crystal  space group  theory  plasma frequency [eV]  rms Fermi velocity [×10⁵ m/s]  resistivity times mean free path [×10⁻¹⁶ Ω m²]  lowest plasma frequency [eV]  highest plasma frequency [eV]  resistivity times mean free path along best axis [×10⁻¹⁶ Ω m²]
Au3Ca2Zn  #25  r²SCAN  5.68  7.99  12.9  4.77  6.20  10.8
Mo2Ta2W3  #12  r²SCAN  6.57  7.97  9.52  6.51  6.65  9.01